Calculated properties

Formula, Space group, Functional, Result
IrRh, "P4/mmm, no. 123", r²SCAN, theoretical density 17.57 g cm⁻³; ΔE vs. competing phases 14 meV atom⁻¹; cohesive energy E_c 6.30 eV atom⁻¹; density of states at the Fermi level 1.06 per eV per atom
TiMgLi₆N₄, "I4̄, no. 82", r²SCAN, theoretical density 2.44 g cm⁻³; cohesive energy E_c 3.85 eV atom⁻¹
beta1-ZnNi, -, BEEF-vdW, theoretical density 8.35 g cm⁻³; density of states at the Fermi level 0.30 per eV per atom
Tl3SbS3, R3m, r²SCAN, theoretical density 6.79 g cm⁻³; cohesive energy E_c 2.94 eV atom⁻¹
GaCdMg, "F4̄3m, no. 216", PBEsol, theoretical density 5.29 g cm⁻³; density of states at the Fermi level 0.35 per eV per atom
Cr2TcAlSi5, I4mm, r²SCAN, theoretical density 5.58 g cm⁻³; ΔE vs. competing phases 23 meV atom⁻¹; cohesive energy E_c 4.84 eV atom⁻¹
Ge2TeI2, R-3m, optB86b-vdW, theoretical density 5.47 g cm⁻³; ΔE vs. competing phases 20 meV atom⁻¹
Na2PbO3, C2/m, r²SCAN, theoretical density 6.41 g cm⁻³; ΔE vs. competing phases -109 meV atom⁻¹; cohesive energy E_c 3.74 eV atom⁻¹
SrHgTl2, Cmcm, r²SCAN, theoretical density 9.77 g cm⁻³; ΔE vs. competing phases 11 meV atom⁻¹; cohesive energy E_c 1.97 eV atom⁻¹; density of states at the Fermi level 0.48 per eV per atom
Na2CS3, C2/c, r²SCAN+rVV10, theoretical density 1.68 g cm⁻³; ΔE vs. competing phases 194 meV atom⁻¹; cohesive energy E_c 3.70 eV atom⁻¹
TaNS, R-3m, r²SCAN+rVV10, theoretical density 8.12 g cm⁻³; cohesive energy E_c 6.63 eV atom⁻¹
W₂Cu₂O₆Se, "Fd3̄m, no. 227", r²SCAN, theoretical density 7.92 g cm⁻³; cohesive energy E_c 5.54 eV atom⁻¹
Nb₃ZnAgO₉, "Cc, no. 9", r²SCAN, theoretical density 5.72 g cm⁻³; ΔE vs. competing phases 50 meV atom⁻¹; cohesive energy E_c 5.92 eV atom⁻¹
Nb₇Sc, "Im3̄m, no. 229", r²SCAN, theoretical density 7.81 g cm⁻³; ΔE vs. competing phases 97 meV atom⁻¹; cohesive energy E_c 6.03 eV atom⁻¹; density of states at the Fermi level 1.36 per eV per atom
LiLaI2, R-3m, r²SCAN+rVV10, theoretical density 5.64 g cm⁻³; cohesive energy E_c 3.47 eV atom⁻¹; density of states at the Fermi level 0.291 per eV per atom
Sn₃Pt₇Se₁₂, "Pm, no. 6", r²SCAN, theoretical density 8.29 g cm⁻³; ΔE vs. competing phases 40 meV atom⁻¹; cohesive energy E_c 4.12 eV atom⁻¹